Relaxed structures from a DFT study of atomic F adsorbed on Al/Rh-terminated RhAl(110) precovered with 7.9 C per nm²

They can include metastable forms and reference structures, such as a clean host or a free molecule. Learned potentials proposed many of the starting structures, and made any amorphous part.

A slab (Al32C8Rh32), relaxed in rev-vdW-DF2 with the first 32 atoms held:
72
Lattice="10.3569 0 0 -3.4523 9.7646 0 0 0 22.5" pbc="T T F"
Rh 0.863 1.221 6
Al 3.452 1.221 6
Rh 6.042 1.221 6
Al 8.631 1.221 6
Al 0 3.662 6
Rh 2.589 3.662 6
Al 5.178 3.662 6
Rh 7.768 3.662 6
Rh -0.863 6.103 6
Al 1.726 6.103 6
Rh 4.315 6.103 6
Al 6.905 6.103 6
Al -1.726 8.544 6
Rh 0.863 8.544 6
Al 3.452 8.544 6
Rh 6.042 8.544 6
Al 0 0 8.114
Rh 2.589 0 8.114
Al 5.178 0 8.114
Rh 7.768 0 8.114
Rh -0.863 2.441 8.114
Al 1.726 2.441 8.114
Rh 4.315 2.441 8.114
Al 6.905 2.441 8.114
Al -1.726 4.882 8.114
Rh 0.863 4.882 8.114
Al 3.452 4.882 8.114
Rh 6.042 4.882 8.114
Rh -2.589 7.324 8.114
Al 0 7.324 8.114
Rh 2.589 7.324 8.114
Al 5.179 7.324 8.114
Al 0.032 3.663 10.147
Rh 2.58 3.659 10.142
Al 8.612 1.229 10.197
Al 5.142 3.622 10.229
Rh 7.731 3.663 10.187
Rh -0.823 6.11 10.23
Al 1.767 6.067 10.245
Rh 4.381 6.102 10.245
Al 6.956 6.143 10.244
Al -1.672 8.543 10.164
Al 3.531 8.502 10.242
Rh 6.121 8.566 10.227
Rh 0.876 1.207 10.275
Al 3.428 1.199 10.276
Rh 6.026 1.162 10.261
Rh 0.88 8.526 10.281
Rh 9.416 2.631 12.178
Rh 4.041 2.589 12.27
Rh 1.03 4.642 12.326
Rh 6.157 4.806 12.268
Al -1.646 5.128 12.399
Al -0.275 7.346 12.4
Al 5.372 7.3 12.358
Al 2.049 9.289 12.386
Rh 8.347 0.184 12.503
C 7.63 3.458 12.456
Rh 2.753 6.77 12.522
Al -3.015 9.222 12.463
Al 6.457 1.944 12.744
Rh 3.05 0.018 12.813
Al 1.496 2.05 12.761
C 3.755 8.398 12.844
C -0.358 1.127 13.19
C 2.6 3.685 13.224
C 4.701 1.063 13.331
C 1.114 6.29 13.283
C -1.585 8.349 13.565
Al 3.985 5.001 13.703
Rh 7.437 6.914 13.659
C 5.797 5.822 13.982

A slab (Al32C8Rh32), relaxed in rev-vdW-DF2 with the first 32 atoms held:
72
Lattice="10.3569 0 0 -3.4523 9.7646 0 0 0 22.5" pbc="T T F"
Rh 0.863 1.221 6
Al 3.452 1.221 6
Rh 6.042 1.221 6
Al 8.631 1.221 6
Al 0 3.662 6
Rh 2.589 3.662 6
Al 5.178 3.662 6
Rh 7.768 3.662 6
Rh -0.863 6.103 6
Al 1.726 6.103 6
Rh 4.315 6.103 6
Al 6.905 6.103 6
Al -1.726 8.544 6
Rh 0.863 8.544 6
Al 3.452 8.544 6
Rh 6.042 8.544 6
Al 0 0 8.114
Rh 2.589 0 8.114
Al 5.178 0 8.114
Rh 7.768 0 8.114
Rh -0.863 2.441 8.114
Al 1.726 2.441 8.114
Rh 4.315 2.441 8.114
Al 6.905 2.441 8.114
Al -1.726 4.882 8.114
Rh 0.863 4.882 8.114
Al 3.452 4.882 8.114
Rh 6.042 4.882 8.114
Rh -2.589 7.324 8.114
Al 0 7.324 8.114
Rh 2.589 7.324 8.114
Al 5.179 7.324 8.114
Al 0.033 3.663 10.148
Rh 2.58 3.658 10.142
Al 8.612 1.228 10.198
Al 5.143 3.623 10.228
Rh 7.732 3.663 10.187
Rh -0.823 6.111 10.23
Al 1.767 6.066 10.245
Rh 4.38 6.101 10.245
Al 6.956 6.142 10.245
Al -1.672 8.543 10.163
Al 3.531 8.502 10.242
Rh 6.121 8.566 10.226
Rh 0.876 1.207 10.275
Al 3.428 1.199 10.277
Rh 6.026 1.163 10.261
Rh 0.88 8.526 10.282
Rh 9.416 2.631 12.179
Rh 4.044 2.589 12.27
Rh 1.031 4.642 12.327
Rh 6.159 4.805 12.27
Al -1.644 5.129 12.398
Al -0.272 7.347 12.4
Al 5.37 7.3 12.358
Al 2.049 9.29 12.387
Rh 8.349 0.184 12.505
C 7.631 3.459 12.458
Rh 2.751 6.774 12.521
Al -3.015 9.222 12.462
Al 6.459 1.943 12.745
Rh 3.051 0.019 12.816
Al 1.498 2.049 12.761
C 3.755 8.399 12.844
C -0.355 1.129 13.19
C 2.602 3.683 13.222
C 4.703 1.064 13.333
C 1.113 6.289 13.285
C -1.584 8.348 13.565
Al 3.983 5.005 13.7
Rh 7.437 6.915 13.658
C 5.796 5.823 13.981

A slab (Al32C8Rh32), relaxed in rev-vdW-DF2 with the first 32 atoms held:
72
Lattice="10.3569 0 0 -3.4523 9.7646 0 0 0 22.5" pbc="T T F"
Rh 0.863 1.221 6
Al 3.452 1.221 6
Rh 6.042 1.221 6
Al 8.631 1.221 6
Al 0 3.662 6
Rh 2.589 3.662 6
Al 5.178 3.662 6
Rh 7.768 3.662 6
Rh -0.863 6.103 6
Al 1.726 6.103 6
Rh 4.315 6.103 6
Al 6.905 6.103 6
Al -1.726 8.544 6
Rh 0.863 8.544 6
Al 3.452 8.544 6
Rh 6.042 8.544 6
Al 0 0 8.114
Rh 2.589 0 8.114
Al 5.178 0 8.114
Rh 7.768 0 8.114
Rh -0.863 2.441 8.114
Al 1.726 2.441 8.114
Rh 4.315 2.441 8.114
Al 6.905 2.441 8.114
Al -1.726 4.882 8.114
Rh 0.863 4.882 8.114
Al 3.452 4.882 8.114
Rh 6.042 4.882 8.114
Rh -2.589 7.324 8.114
Al 0 7.324 8.114
Rh 2.589 7.324 8.114
Al 5.179 7.324 8.114
Al 3.414 1.14 10.246
Rh 0.826 1.205 10.195
Rh 6.064 1.21 10.21
Al 8.634 1.252 10.182
Al 0.011 3.678 10.182
Al 5.155 3.662 10.196
Rh 7.778 3.718 10.199
Al 1.735 6.048 10.243
Rh -0.853 6.141 10.194
Rh 4.319 6.117 10.249
Al -1.717 8.539 10.234
Rh 0.937 8.505 10.154
Rh 2.597 3.61 10.261
Al 6.906 6.145 10.255
Al 3.489 8.542 10.258
Rh 6.068 8.534 10.27
Rh 9.429 2.579 12.218
Al 5.202 0.002 12.302
Rh 4.325 2.365 12.257
Rh 6.064 4.728 12.277
Rh 0.973 4.828 12.293
Rh 8.264 0.193 12.448
Al 6.788 2.243 12.427
Rh 2.242 7.238 12.435
Al 4.981 7.298 12.409
C 2.539 3.521 12.54
C 7.881 3.881 12.459
Al -1.551 5.601 12.506
Rh -0.502 8.513 12.482
Al 1.595 1.806 12.589
C 3.239 0.648 12.679
Al -3.015 8.751 12.723
C 3.426 8.677 12.794
C -0.188 0.86 12.867
Al 3.417 4.926 13.593
C 5.205 5.682 13.774
C -1.64 7.351 13.765
Rh 6.854 6.701 13.948
C 1.83 5.916 14.009
Al 0.192 6.787 14.175

A slab (Al32C8Rh32), relaxed in rev-vdW-DF2 with the first 32 atoms held:
72
Lattice="10.3569 0 0 -3.4523 9.7646 0 0 0 22.5" pbc="T T F"
Rh 0.863 1.221 6
Al 3.452 1.221 6
Rh 6.042 1.221 6
Al 8.631 1.221 6
Al 0 3.662 6
Rh 2.589 3.662 6
Al 5.178 3.662 6
Rh 7.768 3.662 6
Rh -0.863 6.103 6
Al 1.726 6.103 6
Rh 4.315 6.103 6
Al 6.905 6.103 6
Al -1.726 8.544 6
Rh 0.863 8.544 6
Al 3.452 8.544 6
Rh 6.042 8.544 6
Al 0 0 8.114
Rh 2.589 0 8.114
Al 5.178 0 8.114
Rh 7.768 0 8.114
Rh -0.863 2.441 8.114
Al 1.726 2.441 8.114
Rh 4.315 2.441 8.114
Al 6.905 2.441 8.114
Al -1.726 4.882 8.114
Rh 0.863 4.882 8.114
Al 3.452 4.882 8.114
Rh 6.042 4.882 8.114
Rh -2.589 7.324 8.114
Al 0 7.324 8.114
Rh 2.589 7.324 8.114
Al 5.179 7.324 8.114
Rh 2.599 3.648 10.088
Al -1.717 8.548 10.149
Al 8.631 1.238 10.205
Al 0.025 3.637 10.153
Al 5.156 3.657 10.222
Rh 7.743 3.685 10.196
Al 1.754 6.048 10.229
Rh -0.832 6.101 10.214
Al 3.479 8.513 10.248
Rh 6.059 8.561 10.217
Rh 0.886 1.198 10.329
Al 3.443 1.222 10.268
Rh 6.043 1.185 10.273
Rh 4.333 6.108 10.271
Al 6.955 6.158 10.318
Rh 0.859 8.533 10.274
Rh 9.364 2.639 12.242
Rh 3.994 2.7 12.283
Rh 1.131 4.454 12.264
Rh 6.14 4.791 12.33
Al 5.177 7.342 12.333
Al -0.315 7.543 12.334
Al -3.188 9.301 12.388
Al 1.963 9.397 12.398
Rh 8.137 0.228 12.507
C 7.69 3.621 12.499
Rh 2.323 6.871 12.545
Al -1.432 5.241 12.552
Rh 2.881 0.18 12.711
Al 6.4 2.097 12.705
C 3.581 8.385 12.885
C 0.588 6.027 13.153
C 9.791 1.111 13.309
C 4.561 1.151 13.284
Al 1.319 2.012 13.261
C 2.554 3.578 13.451
C -1.725 8.447 13.466
Al 3.781 5.137 13.598
Rh 7.333 6.99 13.567
C 5.619 5.955 13.867

A slab (Al32C8FRh32), relaxed in rev-vdW-DF2 with the first 32 atoms held:
73
Lattice="10.3569 0 0 -3.4523 9.7646 0 0 0 22.5" pbc="T T F"
Rh 0.863 1.221 6
Al 3.452 1.221 6
Rh 6.042 1.221 6
Al 8.631 1.221 6
Al 0 3.662 6
Rh 2.589 3.662 6
Al 5.178 3.662 6
Rh 7.768 3.662 6
Rh -0.863 6.103 6
Al 1.726 6.103 6
Rh 4.315 6.103 6
Al 6.905 6.103 6
Al -1.726 8.544 6
Rh 0.863 8.544 6
Al 3.452 8.544 6
Rh 6.042 8.544 6
Al 0 0 8.114
Rh 2.589 0 8.114
Al 5.178 0 8.114
Rh 7.768 0 8.114
Rh -0.863 2.441 8.114
Al 1.726 2.441 8.114
Rh 4.315 2.441 8.114
Al 6.905 2.441 8.114
Al -1.726 4.882 8.114
Rh 0.863 4.882 8.114
Al 3.452 4.882 8.114
Rh 6.042 4.882 8.114
Rh -2.589 7.324 8.114
Al 0 7.324 8.114
Rh 2.589 7.324 8.114
Al 5.179 7.324 8.114
Rh 6.079 1.201 10.216
Al 5.285 3.625 10.228
Al 0.08 3.738 10.183
Rh 2.711 3.676 10.212
Al 6.865 6.035 10.232
Rh -0.894 6.102 10.162
Al 1.681 6.082 10.21
Rh 4.3 6.073 10.237
Al -1.767 8.545 10.189
Rh 0.818 8.523 10.18
Al 3.456 8.514 10.162
Rh 6.028 8.553 10.227
Al 3.501 1.236 10.27
Al 8.686 1.214 10.313
Rh 0.882 1.269 10.27
Rh 7.817 3.631 10.257
Rh 7.572 7.284 12.199
Rh 2.432 7.44 12.187
Al 1.878 2.466 12.279
Rh -0.789 9.604 12.277
Rh 4.281 9.612 12.269
Al 5.186 0.176 12.386
Al 6.967 2.274 12.402
Rh -0.593 3.024 12.41
C 0.586 8.16 12.411
Al 3.973 4.241 12.53
Rh 1.543 4.907 12.584
Al 4.98 6.935 12.564
Al -0.465 6.467 12.702
C 6.078 8.577 12.691
Rh 6.554 4.686 12.752
C 8.723 1.459 12.961
C 3.231 5.977 13.129
Al 0.128 0.456 13.223
C 5.403 3.162 13.401
C 7.973 5.905 13.464
C -0.029 4.511 13.607
C 2.021 0.996 13.736
Rh 3.88 1.902 13.654
Al 8.578 4.34 14.463
F 8.227 3.724 15.957

A slab (Al32C8FRh32), relaxed in rev-vdW-DF2 with the first 32 atoms held:
73
Lattice="10.3569 0 0 -3.4523 9.7646 0 0 0 22.5" pbc="T T F"
Rh 0.863 1.221 6
Al 3.452 1.221 6
Rh 6.042 1.221 6
Al 8.631 1.221 6
Al 0 3.662 6
Rh 2.589 3.662 6
Al 5.178 3.662 6
Rh 7.768 3.662 6
Rh -0.863 6.103 6
Al 1.726 6.103 6
Rh 4.315 6.103 6
Al 6.905 6.103 6
Al -1.726 8.544 6
Rh 0.863 8.544 6
Al 3.452 8.544 6
Rh 6.042 8.544 6
Al 0 0 8.114
Rh 2.589 0 8.114
Al 5.178 0 8.114
Rh 7.768 0 8.114
Rh -0.863 2.441 8.114
Al 1.726 2.441 8.114
Rh 4.315 2.441 8.114
Al 6.905 2.441 8.114
Al -1.726 4.882 8.114
Rh 0.863 4.882 8.114
Al 3.452 4.882 8.114
Rh 6.042 4.882 8.114
Rh -2.589 7.324 8.114
Al 0 7.324 8.114
Rh 2.589 7.324 8.114
Al 5.179 7.324 8.114
Rh 0.91 1.214 10.187
Al 3.495 1.227 10.248
Rh 6.059 1.21 10.223
Rh 2.671 3.684 10.193
Al 5.211 3.652 10.191
Rh 7.737 3.651 10.216
Rh -0.9 6.083 10.211
Al 1.712 6.119 10.19
Al 6.895 6.089 10.2
Al -1.731 8.528 10.209
Rh 0.852 8.524 10.21
Al 3.484 8.551 10.174
Rh 6.049 8.58 10.241
Al 8.671 1.27 10.26
Al -0.01 3.647 10.315
Rh 4.337 6.088 10.266
Rh 2.568 7.452 12.242
Rh 7.858 0.015 12.315
Al 1.992 2.425 12.268
Rh 7.572 7.415 12.31
Rh -0.769 9.593 12.297
Al 5.203 0.131 12.399
Al 6.534 2.366 12.398
C 0.232 3.291 12.393
Rh 1.38 4.978 12.378
Al 3.814 4.425 12.495
Al 5.042 7.186 12.46
C 0.672 8.214 12.542
Al 8.765 3.828 12.622
Rh 6.31 4.898 12.563
C 6.319 8.982 12.567
Al -0.437 6.614 12.733
Rh -0.183 1.18 12.846
C 8.349 1.811 13.04
C 8.114 5.645 13.058
C 2.77 5.894 13.319
C 5.238 3.443 13.49
Rh 3.965 1.99 13.626
C 1.972 1.041 13.76
Al -2.494 9.175 14.245
F -2.739 8.491 15.736

A slab (Al32C8FRh32), relaxed in rev-vdW-DF2 with the first 32 atoms held:
73
Lattice="10.3569 0 0 -3.4523 9.7646 0 0 0 22.5" pbc="T T F"
Rh 0.863 1.221 6
Al 3.452 1.221 6
Rh 6.042 1.221 6
Al 8.631 1.221 6
Al 0 3.662 6
Rh 2.589 3.662 6
Al 5.178 3.662 6
Rh 7.768 3.662 6
Rh -0.863 6.103 6
Al 1.726 6.103 6
Rh 4.315 6.103 6
Al 6.905 6.103 6
Al -1.726 8.544 6
Rh 0.863 8.544 6
Al 3.452 8.544 6
Rh 6.042 8.544 6
Al 0 0 8.114
Rh 2.589 0 8.114
Al 5.178 0 8.114
Rh 7.768 0 8.114
Rh -0.863 2.441 8.114
Al 1.726 2.441 8.114
Rh 4.315 2.441 8.114
Al 6.905 2.441 8.114
Al -1.726 4.882 8.114
Rh 0.863 4.882 8.114
Al 3.452 4.882 8.114
Rh 6.042 4.882 8.114
Rh -2.589 7.324 8.114
Al 0 7.324 8.114
Rh 2.589 7.324 8.114
Al 5.179 7.324 8.114
Al 3.424 1.134 10.239
Rh 0.833 1.196 10.205
Rh 6.079 1.199 10.222
Al 8.643 1.267 10.175
Al 0.008 3.67 10.159
Al 5.163 3.658 10.196
Rh 7.775 3.74 10.19
Al 1.729 6.04 10.191
Rh -0.868 6.141 10.194
Al 6.911 6.163 10.249
Rh 0.912 8.503 10.161
Rh 2.598 3.584 10.255
Rh 4.293 6.114 10.31
Al -1.701 8.541 10.261
Al 3.473 8.546 10.26
Rh 6.061 8.538 10.279
Rh 4.296 2.36 12.235
Rh 9.402 2.627 12.205
Rh 0.902 4.833 12.202
Al 5.216 0.017 12.318
Rh 6.094 4.76 12.259
Rh 8.189 0.253 12.42
Al 6.799 2.351 12.392
C 7.965 4.023 12.436
Rh 2.221 7.2 12.39
Al 4.958 7.386 12.412
Al 1.604 1.695 12.649
C 2.402 3.45 12.567
Rh -0.491 8.418 12.57
C 3.295 0.611 12.745
Al -1.498 5.796 12.651
Al -3.106 8.803 12.665
Al 3.499 5.025 12.753
C 3.398 8.673 12.817
C -0.236 0.912 12.876
C 0.557 6.463 13.328
C 5.107 5.636 13.759
C -1.922 7.63 13.835
Rh 6.692 6.69 13.99
Al -0.327 7.234 14.884
F 0.165 7.578 16.425

A slab (Al32C8FRh32), relaxed in rev-vdW-DF2 with the first 32 atoms held:
73
Lattice="10.3569 0 0 -3.4523 9.7646 0 0 0 22.5" pbc="T T F"
Rh 0.863 1.221 6
Al 3.452 1.221 6
Rh 6.042 1.221 6
Al 8.631 1.221 6
Al 0 3.662 6
Rh 2.589 3.662 6
Al 5.178 3.662 6
Rh 7.768 3.662 6
Rh -0.863 6.103 6
Al 1.726 6.103 6
Rh 4.315 6.103 6
Al 6.905 6.103 6
Al -1.726 8.544 6
Rh 0.863 8.544 6
Al 3.452 8.544 6
Rh 6.042 8.544 6
Al 0 0 8.114
Rh 2.589 0 8.114
Al 5.178 0 8.114
Rh 7.768 0 8.114
Rh -0.863 2.441 8.114
Al 1.726 2.441 8.114
Rh 4.315 2.441 8.114
Al 6.905 2.441 8.114
Al -1.726 4.882 8.114
Rh 0.863 4.882 8.114
Al 3.452 4.882 8.114
Rh 6.042 4.882 8.114
Rh -2.589 7.324 8.114
Al 0 7.324 8.114
Rh 2.589 7.324 8.114
Al 5.179 7.324 8.114
Al 0.024 3.65 10.135
Rh 0.851 1.177 10.234
Al 3.429 1.155 10.222
Al 8.628 1.302 10.18
Rh 2.595 3.601 10.201
Al 5.152 3.668 10.243
Rh 7.759 3.763 10.182
Rh -0.839 6.097 10.154
Al 1.733 6.062 10.191
Al 6.921 6.202 10.239
Rh 0.895 8.531 10.188
Rh 6.037 8.582 10.227
Rh 6.056 1.234 10.28
Rh 4.293 6.115 10.283
Al -1.689 8.478 10.266
Al 3.435 8.566 10.286
Rh 9.38 2.732 12.217
Rh 0.971 4.727 12.213
Rh 6.147 4.9 12.24
Rh 4.181 2.362 12.287
Al 5.01 7.445 12.334
Rh 8.143 0.324 12.406
C 8.005 4.191 12.387
Rh -0.768 9.507 12.361
Rh 2.122 7.14 12.451
Al 7.118 9.111 12.53
Al 1.726 9.679 12.506
Al 6.85 2.503 12.573
C 2.53 3.506 12.612
Al -1.458 5.979 12.61
C 3.412 8.612 12.646
Al 1.427 1.874 12.652
Al 3.631 5.103 12.839
C 9.872 1.105 13.111
C 0.525 6.263 13.26
C 5.389 1.582 13.53
C -1.802 8.112 13.529
C 5.266 5.883 13.723
Rh 6.92 6.977 13.797
Al 0.038 7.92 14.228
F 0.584 8.241 15.761

A slab (Al32C8Rh32), relaxed in rev-vdW-DF2 with the first 32 atoms held:
72
Lattice="10.3569 0 0 -3.4523 9.7646 0 0 0 22.5" pbc="T T F"
Rh 0.863 1.221 6
Al 3.452 1.221 6
Rh 6.042 1.221 6
Al 8.631 1.221 6
Al 0 3.662 6
Rh 2.589 3.662 6
Al 5.178 3.662 6
Rh 7.768 3.662 6
Rh -0.863 6.103 6
Al 1.726 6.103 6
Rh 4.315 6.103 6
Al 6.905 6.103 6
Al -1.726 8.544 6
Rh 0.863 8.544 6
Al 3.452 8.544 6
Rh 6.042 8.544 6
Al 0 0 8.114
Rh 2.589 0 8.114
Al 5.178 0 8.114
Rh 7.768 0 8.114
Rh -0.863 2.441 8.114
Al 1.726 2.441 8.114
Rh 4.315 2.441 8.114
Al 6.905 2.441 8.114
Al -1.726 4.882 8.114
Rh 0.863 4.882 8.114
Al 3.452 4.882 8.114
Rh 6.042 4.882 8.114
Rh -2.589 7.324 8.114
Al 0 7.324 8.114
Rh 2.589 7.324 8.114
Al 5.179 7.324 8.114
Al 0.025 3.65 10.132
Rh 0.848 1.184 10.227
Al 3.431 1.16 10.214
Al 8.629 1.307 10.176
Rh 2.601 3.602 10.199
Al 5.155 3.666 10.245
Rh 7.755 3.769 10.183
Rh -0.842 6.092 10.155
Al 1.73 6.067 10.203
Al 6.92 6.207 10.235
Rh 0.891 8.527 10.193
Rh 6.04 8.587 10.235
Rh 6.057 1.233 10.28
Rh 4.295 6.107 10.278
Al -1.694 8.479 10.268
Al 3.431 8.559 10.292
Rh 9.362 2.751 12.218
Rh 0.983 4.698 12.21
Rh 6.143 4.913 12.242
Rh 4.189 2.359 12.284
Al 5.004 7.455 12.326
Rh -0.79 9.568 12.329
Rh 8.144 0.342 12.399
C 8.011 4.224 12.375
Rh 2.107 7.144 12.485
Al 1.726 9.693 12.518
Al 6.845 2.526 12.566
C 2.547 3.492 12.633
Al -1.48 6.029 12.617
C 3.412 8.624 12.605
Al 7.116 9.129 12.557
Al 1.395 1.901 12.65
Al 3.625 5.102 12.815
C 9.849 1.123 13.129
C 0.485 6.212 13.255
C 5.409 1.592 13.544
C -1.827 8.098 13.564
C 5.239 5.884 13.72
Rh 6.875 6.993 13.824
Al 0.073 7.956 13.999
